formula; case; method; remark; result
zero-bias MIM junction of FE Hf0.5Zr0.5O2(001) (Pca2_1) with Mo(110) on both sides; 8 cation planes thick, ordered alloy, bcc Mo strained to fit the film, abrupt single-domain model, polarization counted from cubic fluorite, with V in place of all the outermost cations and 1/2 O added for each outermost cation at its top interface, at the top electrode; LDA on r²SCAN+rVV10 geometries; "the same calculation in r2SCAN+rVV10 missed its lab check; sensitive to spin; includes any change in the interface's bonding"; switching-induced shift of the electron injection barrier (P away from minus toward the electrode) -0.08 eV
a shorted capacitor of polar (Pca21) Hf0.5Zr0.5O2 (111) between Rh(111) electrodes; 6 cation planes thick, ordered alloy, fcc Rh strained to fit the film, abrupt single-domain model, polarization counted from cubic fluorite, with 1/2 O removed for each outermost cation at its top interface, at the bottom electrode; TASK on r²SCAN+rVV10 geometries; "the same calculation in r2SCAN+rVV10 missed its lab check; includes any change in the interface's bonding"; switching-induced shift of the electron injection barrier (P away from minus toward the electrode) -0.16 eV
wurtzite Al0.86Sc0.14N(0001) thin-film capacitor with its top and bottom Ta(111) electrodes shorted together; single-domain ordered alloy film of 8 cation planes, less abundant cation in zigzag chains, atomically sharp contacts to bcc tantalum strained to the film; RPBE on r²SCAN+rVV10 geometries; "the same calculation in r2SCAN+rVV10 missed its lab check; an electrode reconstructed; includes any change in the interface's bonding"; switching-induced shift of the electron injection barrier (P away from minus toward the electrode) 0.08 eV
wurtzite ZnO(0001) thin-film capacitor with its top and bottom W(110) electrodes shorted together; 8 cation planes, bcc W adopting the film's in-plane lattice, monodomain film; PBEsol with a finer k-mesh on r²SCAN+rVV10 geometries; "the same calculation in r2SCAN+rVV10 missed its lab check; an interface reacted; sensitive to the k-mesh; a band edge is near the Fermi level in r2SCAN+rVV10, so carriers may spill into the film; includes any change in the interface's bonding"; switching-induced shift of the electron injection barrier (P away from minus toward the electrode) -0.25 eV
wurtzite Al0.67Sc0.33N(0001) thin-film capacitor with its top and bottom Pt(111) electrodes shorted together; 8 cation planes thick, ordered alloy with zigzag chains of the rarer cation, fcc Pt strained to fit the film, abrupt single-domain model, with Ta in place of the metal of the electrode's first plane at its top interface, at the top electrode; RPBE on r²SCAN+rVV10 geometries; "the same calculation in r2SCAN+rVV10 missed its lab check; an electrode reconstructed; includes any change in the interface's bonding"; switching-induced shift of the electron injection barrier (P away from minus toward the electrode) -0.95 eV
zero-bias junction of FE ZrO2(001) (Pca2_1) with Ti-terminated TiN(111) on both sides; 8 cation planes thick, rock-salt TiN strained to fit the film, abrupt single-domain model, polarization counted from cubic fluorite, with 1/2 O removed and 1/2 F added for each outermost cation at its top interface, at the bottom electrode; LDA on r²SCAN+rVV10 geometries; "the same calculation in r2SCAN+rVV10 missed its lab check; a band edge is near the Fermi level in r2SCAN+rVV10, so carriers may spill into the film; electrons in the film probably pin an interface's barrier; includes any change in the interface's bonding"; switching-induced shift of the electron injection barrier (P away from minus toward the electrode) 0.46 eV
a shorted capacitor of polar (Pca21) HfO2 (001) between Si-ended WSi2(001) electrodes; 8 cation planes thick, tetragonal WSi2 strained to fit the film, abrupt single-domain model, polarization counted from cubic fluorite; r²SCAN+rVV10; "this method missed its lab check; includes any change in the interface's bonding"; "switching-induced shift of the electron injection barrier (P away from minus toward the electrode) -0.96 eV; effective screening length λ_eff -0.066 Å"
zero-bias MIM junction of FE Hf0.5Zr0.5O2(111) (Pca2_1) with Ru(0001) on both sides; 6 cation planes thick, ordered alloy, hcp Ru strained to fit the film, abrupt single-domain model, polarization counted from cubic fluorite, with Mg in place of all the outermost cations and 1 O removed for each outermost cation at its top interface, at the bottom electrode; PBEsol on r²SCAN+rVV10 geometries; "the same calculation in r2SCAN+rVV10 missed its lab check; includes any change in the interface's bonding"; switching-induced shift of the electron injection barrier (P away from minus toward the electrode) -0.23 eV